Calculated properties

compound	symmetry	system	method	remark	result
SrNiO₃ (strontium nickelate)	Pm-3m	Co replacing Ni, 1 out of 8	r²SCAN+rVV10	doubtful	DOS near EF (about ±0.4 eV) 0.759 states/eV per atom; spin polarization ratio near the Fermi energy 7.74 %; total spin moment ms of the cell 5.384 Bohr magnetons; maximum site-projected spin moment 2.669 Bohr magnetons
Ir₇Ni	Fm-3m	Zn replacing Ni, 1 out of 4	r²SCAN	-	DOS near EF (about ±0.4 eV) 0.869 states/eV per atom; spin polarization ratio near the Fermi energy -14.70 %; total spin moment ms of the cell 8.158 Bohr magnetons; maximum site-projected spin moment 1.165 Bohr magnetons
Bi₂Sb₂SeTe₅	C2/m	neutral Sb-on-Te antisite defect (next to 3 Bi), pure-element reservoirs, 40-atom supercell	MACE-MPA-0+D3(BJ) (machine-learned potential)	-	E_f 0.69 eV
BaSrZn₂Sn₂(11-20) slab	P-3m1	9.2 Å thick	HSE06	doubtful: the cells may differ in a second way, such as a distortion that only some of them made, so their differences needn't come from the stated change	computed minimum direct band gap 0.429 eV
V2Pd5Au	I4/mmm	-	SevenNet-0 (machine-learned potential)	not the ground state	vt (polycrystal) 2.226 km/s; θD from the mean sound velocity 300.1 K
FeBi₂F₈	C2/m	-	PBEsol	-	arithmetic mean of the Voigt and Reuss shear moduli 25.82 GPa; VRH-averaged elastic modulus E 69.35 GPa; maximum site-projected spin moment 3.427 Bohr magnetons; isotropic Poisson ratio (VRH) 0.343; longitudinal sound speed in the polycrystalline material 4.060 km/s; vt (polycrystal) 1.986 km/s
Ba₂Ag₄SnGe₃	P-4m2	neutral vacant Ag site (site 2 of 3), supercell size: 40 atoms	HSE12s	-	DOS near EF (about ±0.4 eV) 0.460 states/eV per atom
CaIr₂GaSi	-	slab cut parallel to the (100) plane, approximately 8 Å thick, indexed in the ordered unit cell, with Eu on the outermost Ca sites	PBEsol	-	magnetization M 0.69 Bohr magnetons per atom
TaMo₂C₂	C2/m	-	HSE12	-	mean atomic volume 11.7 Å3/atom
V3CoNi2Si3	P3m1	-	SOGGA	doubtful: it includes the strain energy of another functional's geometry	enthalpy of formation -0.15 eV/atom
Mg2AgInS4	Cm	-	PET-OMat-S (machine-learned potential)	-	arithmetic mean of the Voigt and Reuss shear moduli 17.02 GPa; VRH-averaged elastic modulus E 45.84 GPa; isotropic Poisson ratio (VRH) 0.347; longitudinal sound speed in the polycrystalline material 4.590 km/s; vt (polycrystal) 2.222 km/s; θD from the mean sound velocity 257.5 K
ScSiTe₃	P-31m	-	r²SCAN+D3(BJ)	-	electron band mass 0.51 m_e